DFT results

When the reaction MoO2Cl2 → MoO2Cl* + Cl* at a full inhibitor layer of aniline (bound by aniline → C6H6N* + ½ H2; 2.7 per nm²), less one molecule per cell, on pristine W(110) (A = 1.48 nm² per cell) is calculated with r²SCAN+rVV10, the Bader net atomic charge of the reacting Mo at the saddle point is 1.29 e and the Bader net atomic charge of the reacting Cl at the saddle point is -0.65 e.